MgMo<sub>4</sub>Ir<sub>5</sub> (P4/mmm) was studied in r²SCAN, where its N(E) within ~0.2 eV of E<sub>F</sub> equals 0.497 states/eV per atom.
Neutral antisite S on the Mo sublattice in WTiMo2S8 (Imm2) (24-atom supercell) was studied in HSEsol, where its N(E) within ~0.4 eV of E<sub>F</sub> equals 0.229 states/eV per atom.
Within r²SCAN, Cd replacing Sn (Cd<sub>Sn</sub>) in Ag<sub>6</sub>SnSb (P4/mmm) (1 out of 4) (remark: doubtful) is found to have a substitutional energy of -0.2 eV.
MgAg<sub>2</sub>SiTe<sub>3</sub>S (Cm) was studied in mTASK, where its hole effective mass (harmonic mean over directions) equals 0.597 m_0.